Simulation summary

Compound, Case, Theory, Remark, Result
gas-phase reaction SiMe3(NSi2H6) → SiMe3 + NSi2H6, NSi2H6: disilylamido, CCSD(T)//PBE0-D3(BJ), not checked against measurements, enthalpy of bond dissociation at 298 K 489.9 kJ/mol
gas-phase reaction Ti(OEt)4 → Ti(OEt)3 + OEt, -, PBE0-D3(BJ), not checked against measurements, "enthalpy of bond dissociation at 298 K 374.8 kJ/mol; ΔS(298 K, 1 bar) for the reaction 210 J/(mol K)"
gas-phase reaction HfCl4(NCMe) → HfCl4 + MeCN, NCMe: acetonitrile, CCSD(T)//PBE0-D3(BJ), not checked against measurements, enthalpy of bond dissociation at 298 K 67.2 kJ/mol
the gas-phase reaction AlHEt2 → AlHEt + Et, -, PBE0-D3(BJ), not checked against measurements, "enthalpy of bond dissociation at 298 K 302.2 kJ/mol; ΔS(298 K, 1 bar) for the reaction 182 J/(mol K)"
gas-phase reaction SiMe3(NMe2) → SiMe3 + NMe2, -, CCSD(T)//PBE0-D3(BJ), not checked against measurements, enthalpy of bond dissociation at 298 K 399.9 kJ/mol
gas-phase reaction Zr(SiCl3)(NMe2)3 → Zr(NMe2)3 + SiCl3, -, ωB97M(2)//PBE0-D3(BJ), not checked against measurements, enthalpy of bond dissociation at 298 K 330.8 kJ/mol
gas-phase reaction GaMe2I → GaMe2 + I, -, CCSD(T)//PBE0-D3(BJ), not checked against measurements, enthalpy of bond dissociation at 298 K 334.1 kJ/mol
the gas-phase reaction Ga(iBu)3 → Ga(iBu)2 + iBu, -, ωB97M-V//PBE0-D3(BJ), not checked against measurements, enthalpy of bond dissociation at 298 K 306.9 kJ/mol; Gibbs energy change on reaction at 298 K and 1 bar 241 kJ/mol; Gibbs energy change on reaction at 500 K and 1 bar 193 kJ/mol; Gibbs energy change on reaction at 700 K and 1 bar 146 kJ/mol
gas-phase reaction CI2 → CI + I, -, CCSD(T)//PBE0-D3(BJ), -, enthalpy of bond dissociation at 298 K 195.5 kJ/mol
gas-phase reaction Ti(OMe)4(NH3) → Ti(OMe)4 + NH3, -, PBE0-D3(BJ), not checked against measurements, "enthalpy of bond dissociation at 298 K 39.0 kJ/mol; ΔS(298 K, 1 bar) for the reaction 136 J/(mol K)"
the gas-phase reaction NbF4(NEt2) → NbF4 + NEt2, -, ωB97M(2)//PBE0-D3(BJ), not checked against measurements, enthalpy of bond dissociation at 298 K 309.8 kJ/mol
the gas-phase reaction GaMe2I → GaMeI + Me, -, ωB97M(2)//PBE0-D3(BJ), not checked against measurements, enthalpy of bond dissociation at 298 K 312.8 kJ/mol
gas-phase reaction Hf(OMe)3(OtBu) → Hf(OMe)2(OtBu) + OMe, -, CCSD(T)//PBE0-D3(BJ), not checked against measurements, enthalpy of bond dissociation at 298 K 496.2 kJ/mol
the gas-phase reaction HfF4(NH3) → HfF4 + NH3, -, ωB97M-V//PBE0-D3(BJ), not checked against measurements, enthalpy of bond dissociation at 298 K 99.8 kJ/mol; Gibbs energy change on reaction at 298 K and 1 bar 62 kJ/mol; Gibbs energy change on reaction at 500 K and 1 bar 35 kJ/mol; Gibbs energy change on reaction at 700 K and 1 bar 9 kJ/mol
gas-phase reaction AsMe2Cl → AsMe2 + Cl, -, ωB97M-V//PBE0-D3(BJ), -, enthalpy of bond dissociation at 298 K 338.0 kJ/mol; Gibbs energy change on reaction at 298 K and 1 bar 299 kJ/mol; Gibbs energy change on reaction at 500 K and 1 bar 272 kJ/mol; Gibbs energy change on reaction at 700 K and 1 bar 246 kJ/mol
the gas-phase reaction W(NEtMe)6 → W(NEtMe)5 + NEtMe, -, ωB97M-V//PBE0-D3(BJ), not checked against measurements, enthalpy of bond dissociation at 298 K 184.0 kJ/mol; Gibbs energy change on reaction at 298 K and 1 bar 108 kJ/mol; Gibbs energy change on reaction at 500 K and 1 bar 58 kJ/mol; Gibbs energy change on reaction at 700 K and 1 bar 11 kJ/mol